DFT results

compound	symmetry	functional	density [g/cm³]	energy above competing phases [meV/atom]	cohesive energy [eV/atom]
ordered Mg0.5Zn0.5Te	Pmn2_1	r2SCAN+rVV10	4.67	15	2.89